Simulation summary

r2SCAN ΔSCF on r2SCAN+rVV10 geometries predicts that a surface Hf atom (bonded to 6 O, and to Cl of the adsorbate; 1.5 Å below the adsorbate-free surface's top heavy atom; one of 2 alike) beside reacted SiMeCl3 (split into CH3Cl2Si (on Hf and O) and Cl (on Hf)) on OH-terminated m-HfO$_2$($\bar{1}$11) (terminal OH: 2.3 nm⁻², bridging OH: 2.3 nm⁻²) (0.76 nm⁻² coverage) (remark: its lab check passed, but had no case like this; its calibration, in a metal, may not carry over; other products may be lower; less sure for a transition metal in a compound) has a binding energy E$_b$ of the hafnium 4f7/2 level with respect to the vacuum level of the surface without adsorbates (calibrated to one measured line) of 21.41 eV.